Calculated properties

[HSE06@PBE] 2H-tungsten ditelluride, ultrathin sheet, 3 ML: calculated energy gap = 1.32 eV [lab value: WTe2 (1T'): band gap 0.06 eV (monolayer, film, epitaxial, approximate, spin-orbit gap, STS and ARPES)]
[GGA-PBEsol] TiZrGe2Si2 in C2, Cu on the Si site (14-fold site), 1/12 substitution: mean density of states in a window of roughly ±0.4 eV centred on E_F = 0.433 states/eV per atom